Computed values

## gas-phase electron-impact dissociative ionization SeO2F2 + e⁻ → SeO2F⁺ (rearranged) + F + 2e⁻
r2SCAN-D4//ωB97X-D3(BJ) results
remark: not checked against measurements
thermodynamic threshold energy at 0 K: 14.18 eV